Simulation summary

Q: What does r²SCAN+rVV10 give for tetragonal BaSrTi2O6(110) [perovskite (100)]/c-BN(100)?
A: The work of separation is 2.96 J m⁻², the shortest film–substrate distance is 1.37 angstrom and the interface dipole is -0.334 eV.

Q: What does r²SCAN+rVV10 give for C2/m Ti8Se3(001) on P-3m1 NiTe2(0001)?
A: The work of separation is 1.93 J m⁻², the shortest film–substrate distance is 2.69 angstrom and the V_CPD is -0.923 eV.

Task: estimate the r²SCAN+rVV10 result for tetragonal InGaSb2(001) [zincblende (100)]/cubic Ge(100).
Answer: work of separation 1.23 J m⁻², shortest film–substrate distance 2.43 angstrom and interface dipole -0.215 eV

Q: What does r²SCAN+rVV10 with HSE06 band edges give for trigonal CaMg2Bi2(0001) deposited on hexagonal MoTe2(0001)?
A: The valence band offset Ev(CaMg2Bi2) − Ev(MoTe2) is 1.62 eV and the conduction band offset Ec(CaMg2Bi2) − Ec(MoTe2) is 0.978 eV.

Task: estimate the r²SCAN+rVV10 with HSE06 band edges result for a rock-salt InTe(100) contact to tetragonal Sr3Ti2O7(001) (remark: this method failed a lab check: a barrier's change between two metals on one substrate).
Answer: φBn 1.31 eV and φBp 2.14 eV

Task: estimate the r²SCAN result for the a-Si0.6Ba0.4O1.6/GaN interface (remark: a learned potential made the glass).
Answer: density ρ of the insulating film 3.67 g cm⁻³ and optical permittivity of the dielectric 2.57

Task: estimate the r²SCAN+rVV10 result for P42/mnm RuO2(110) on P42/mnm MgF2(110).
Answer: shortest film–substrate distance 2.02 angstrom and interface dipole -1.00 eV

Q: What does r²SCAN+rVV10 give for trigonal AgScSe2(0001)/tetragonal CuAlSe2(101)?
A: The work of separation is 0.774 J m⁻², the shortest film–substrate distance is 2.33 angstrom and the interface dipole is -0.730 eV.

Task: estimate the r²SCAN+rVV10 result for hexagonal La(0001)/monoclinic ZnSiO3(110).
Answer: shortest film–substrate distance 2.43 angstrom and interface dipole -1.71 eV

Q: What does r²SCAN give for the a-Sc2Zr2O7/GaN interface (remark: a learned potential made the glass)?
A: The density ρ of the insulating film is 4.50 g cm⁻³ and the optical permittivity of the dielectric is 4.32.

Q: What does r²SCAN+rVV10 with HSE06 band edges give for 1L-InOCl/1L-In2Se3-oct?
A: The conduction band offset Ec(InOCl) − Ec(In2Se3-oct) is 0.928 eV.

Q: What does r²SCAN+rVV10 give for hexagonal TaSi2(10-10)/cubic AlAs(110)?
A: The shortest film–substrate distance is 2.46 angstrom and the interface dipole is -0.934 eV.